- AlGaP2 in R-3m, rhombohedral, biaxially strained by +1% in the (0001) plane: PBEsol strain perpendicular to the (0001) plane -0.368 %
- VZrTa10 in C2/m, monoclinic: HSE06 average volume per atom 18.1 Å3/atom
- Ge4SSeTe2 in R-3m, rhombohedral, 1.5 GPa: PBEsol average volume per atom 22.3 Å3/atom
- MoWTiSi6 in Fmm2, orthorhombic: PBEsol electron-phonon resistivity at 300 K 19.3 μΩ-cm
- Au2RhBa in R-3m, rhombohedral, at the lattice parameters of BaRhCu2: r²SCAN+SOC computed electronic band gap 0.00 eV
- PbCdSTe in R3m: PET-OMAD-S (machine-learned potential) lowest zone-center optical phonon frequency (negative if imaginary) 36.61 cm^-1
- AlTlS2 in I-4m2, tetragonal, at the lattice parameters of KAlS2: PBEsol computed direct band gap 2.101 eV
- Mg2Ti3 in R-3m, rhombohedral, biaxially strained by -2.4% in the (0001) plane: r²SCAN+D3(BJ) electronic DOS in a window of about ±0.2 eV centered on the Fermi energy 0.953 states/eV per atom, spin polarisation near the Fermi level -2.75 %, largest local spin magnetic moment μ_spin 1.005 μB, strain energy 10.95 meV per atom, mean in-plane stress σ_∥ (positive = tensile) -4.084 GPa
- Ru3Nb in P6_3/mmc, hexagonal, at the lattice parameters of WRu3: HSE06 computed electronic band gap 0.00 eV [lab value: unstrained Ru3Nb (phase not stated): band gap 0 eV (a metal, no gap)]
- SrHfAu2 in P4/mmm: LDA electronic DOS in a window of about ±0.2 eV centered on the Fermi energy 0.765 states/eV per atom
- SrYGa4 in F-43m: HSE06 computed electronic band gap 0.00 eV
- Ruddlesden-Popper SnBa2O4 in I4/mmm, tetragonal, biaxially strained by +1.6% in the (001) plane: r²SCAN+rVV10 computed electronic band gap 3.29 eV